First-principles data

Crystal, Space group, Functional, 400–700 nm absorption cross section per volume of a sphere in water in the small-particle limit [μm²/μm³], 700–1350 nm absorption cross section per volume of a sphere in water in the small-particle limit [μm²/μm³]
tetragonal Ca2Au3Ga4Bi, P-4m2, r²SCAN, 16, 4.8
hexagonal Hf5Sn3S, P6_3/mcm, r²SCAN, 13, 5.5
tetragonal BaLaMn2Se5, P4/mmm, r²SCAN+rVV10, 7.3, 4.5
Sr6P3O2, I4/mmm, r²SCAN+rVV10, 2.7, 7.6
cubic YHg, Pm-3m, r²SCAN, 16, 7.8
Pd2Cu5Al, Pbam, r²SCAN, 23, 3.0
orthorhombic Au2Sb, Cmcm, r²SCAN, 14, 2.7
monoclinic CuPtCl5, C2/c, r²SCAN+U+rVV10, 15, 4.8
tetragonal Ti2MnCu, P4/mmm, r²SCAN, 9.0, 5.1
monoclinic Ti3Pt4Zn2, C2/m, r²SCAN, 13, 4.8
orthorhombic YRhSn, Pnma, r²SCAN, 17, 8.5
orthorhombic Ho2NiSn6, Cmmm, r²SCAN, 13, 4.3